HSE06 hybrid DFT predicts that Al<sub>6</sub>Eu<sub>2</sub>MgZn in No. 21 has a calculated E<sub>g</sub> of 0.0 eV.
HSE06 hybrid DFT gives MnIrZn4 in C2/m (+1% uniaxial strain along [100]) a net magnetic moment μ of 0.0 Bohr magnetons per atom.